{"formula": "CuVO(SeO3)2", "sg": "P21/c", "xc": "r2SCAN+rVV10", "TN [K]": 38, "TMF [K]": 104, "TCW [K]": -110, "spin wave (SW) bandwidth WSW [meV]": 64, "max. magnon speed [km/s]": 19, "lowest magnon propagation speed [km/s]": 5.0}
{"formula": "Sc₆ZnAl₃", "sg": "P2₁/m, monoclinic", "xc": "r2SCAN meta-GGA", "net magnetization [Bohr magnetons per atom]": 0.00}
{"formula": "LaYCu₃", "sg": "Cmcm, orthorhombic", "xc": "r2SCAN meta-GGA", "Fermi-level density of states [per eV per atom]": 0.70}
{"formula": "SrZnIn", "sg": "P6₃/mmc, hexagonal", "xc": "r2SCAN meta-GGA", "unscreened free-electron (Drude) plasma energy [eV]": 4.81, "minimum Drude plasma frequency over polarization directions [eV]": 4.03, "lowest plasmon energy ħω_pl [eV]": 10.81, "−ε1/ε2 at 633 nm": 0.90, "fraction of incident sunlight absorbed by an opaque specimen [%]": 38, "fraction of daylight transmitted by a 10-nm-thick film [%]": 46}
{"formula": "RbK₂TcO₄", "sg": "I-42m, tetragonal", "xc": "r2SCAN meta-GGA", "average volume per atom [Å3/atom]": 19.2}
{"formula": "Sm₃NiSi₂", "sg": "Pnma, orthorhombic", "xc": "r2SCAN meta-GGA", "samarium 5d occupation number per atom": 2.1, "normalized first moment of the occupied Sm 5d projected density of states about EF [eV]": -1.98, "nickel 3d occupation number per atom": 8.8, "normalized first moment of the occupied Ni 3d projected density of states about EF [eV]": -2.01, "silicon 3p occupation number per atom": 3.2, "normalized first moment of the occupied Si 3p projected density of states about EF [eV]": -2.08}
{"formula": "CuMg₂GeSe₄", "sg": "I-42m, tetragonal", "xc": "r2SCAN+rVV10", "copper 3d occupation number per atom": 9.8, "normalized first moment of the occupied Cu 3d projected density of states about EF [eV]": -2.24, "germanium 4s occupation number per atom": 1.7, "normalized first moment of the occupied Ge 4s projected density of states about EF [eV]": -8.31, "germanium 4p occupation number per atom": 2.0, "selenium 4p occupation number per atom": 5.0}
{"formula": "Li2TlCrF6", "sg": "C2/c", "xc": "r2SCAN+U", "me* [m_0]": 3.60}